Calculated properties

Formula; Symmetry; Case; Method; Result
bismuth tellurochloride; P6₃mc; 2D sheet, 3 ML; r²SCAN+D3(BJ); "average nearest-neighbor distance ⟨dNN⟩ 2.968 Å; geometric thickness (center to center of the outermost atoms) 16.00 Å; average spacing between adjacent layers 6.323 Å"
WSTe; R3m; 2D sheet, layer count 1; PBE+D3(BJ); "average nearest-neighbor distance ⟨dNN⟩ 2.526 Å; geometric thickness (center to center of the outermost atoms) 3.408 Å; a-axis lattice constant 3.329 Å"
ordered MoTe₁.₇₅Se₀.₂₅; -; 2D sheet; GGA-PBE; "average nearest-neighbor distance ⟨dNN⟩ 2.667 Å; geometric thickness (center to center of the outermost atoms) 3.681 Å; a-axis lattice constant 7.029 Å; average bond length from Se to its 3 closest atoms 2.553 Å; average bond length from Te to its 3 closest atoms 2.729 Å"
Sn₅GeS₃Se₃; -; 2D sheet; GGA-PBEsol; "average nearest-neighbor distance ⟨dNN⟩ 2.589 Å; geometric thickness (center to center of the outermost atoms) 2.828 Å; a-axis lattice constant 5.842 Å; b-axis lattice constant 9.172 Å; average bond length from Sn to its 3 closest atoms 2.746 Å; average bond length from Ge to its 3 closest atoms 2.587 Å"
lead fluoride; P2₁2₁2₁; (001) surface, 12.1 Å thick; GGA-PBEsol; "average nearest-neighbor distance ⟨dNN⟩ 2.271 Å; geometric slab thickness excluding atomic radii 10.49 Å; shortest nearest-neighbor distance 2.239 Å"
MoSeTe; P-3m1; sheet, 1 layer; rev-vdW-DF2; "average nearest-neighbor distance ⟨dNN⟩ 2.610 Å; geometric thickness (center to center of the outermost atoms) 3.495 Å; a-axis lattice constant 3.421 Å"
hafnium platinum silicide (HfPtSi₂); Pmc2₁; (010) surface, 6.8 Å thick; GGA-PBE; "average nearest-neighbor distance ⟨dNN⟩ 2.521 Å; geometric slab thickness excluding atomic radii 5.825 Å; shortest nearest-neighbor distance 2.483 Å"
intermetallic Rh₃Al; P6₃/mmc; (0001) surface, 8.6 Å thick; r²SCAN; "average nearest-neighbor distance ⟨dNN⟩ 2.606 Å; geometric slab thickness excluding atomic radii 6.402 Å; shortest nearest-neighbor distance 2.592 Å"
AlB₂P₃; P3m1; (11-20) surface, 8.5 Å thick; GGA-PBE; "average nearest-neighbor distance ⟨dNN⟩ 2.014 Å; geometric slab thickness excluding atomic radii 8.006 Å; shortest nearest-neighbor distance 1.917 Å"
intermetallic AgAl₅; C2/m; (100) surface, 7.1 Å thick; GGA-PBE; "average nearest-neighbor distance ⟨dNN⟩ 2.846 Å; geometric slab thickness excluding atomic radii 4.846 Å; shortest nearest-neighbor distance 2.843 Å"
intermetallic LaBi₃; Pm-3m; (111) surface, 5.8 Å thick; GGA-PBE; "average nearest-neighbor distance ⟨dNN⟩ 3.395 Å; geometric slab thickness excluding atomic radii 2.988 Å; shortest nearest-neighbor distance 3.391 Å"
L10 FeNi; -; (110) surface, 8.7 Å thick; GGA-PBEsol; "average nearest-neighbor distance ⟨dNN⟩ 2.438 Å; geometric slab thickness excluding atomic radii 6.960 Å; shortest nearest-neighbor distance 2.422 Å"
insizwaite (platinum dibismuthide); -; (001) surface, 10.3 Å thick; GGA-PBE; "average nearest-neighbor distance ⟨dNN⟩ 2.765 Å; geometric slab thickness excluding atomic radii 8.320 Å; shortest nearest-neighbor distance 2.760 Å"
monoclinic silver telluride; -; (001) surface, 15.2 Å thick; GGA-PBEsol; "average nearest-neighbor distance ⟨dNN⟩ 2.770 Å; geometric slab thickness excluding atomic radii 13.03 Å; shortest nearest-neighbor distance 2.692 Å"
MnP-type cobalt arsenide; -; (010) surface, 3.5 Å thick; GGA-PBE; "average nearest-neighbor distance ⟨dNN⟩ 2.327 Å; geometric slab thickness excluding atomic radii 2.479 Å; shortest nearest-neighbor distance 2.327 Å"
ordered MgS₀.₅Se₀.₅; R3m; (11-20) surface, 8.3 Å thick; GGA-PBE; "average nearest-neighbor distance ⟨dNN⟩ 2.439 Å; geometric slab thickness excluding atomic radii 6.732 Å; shortest nearest-neighbor distance 2.376 Å"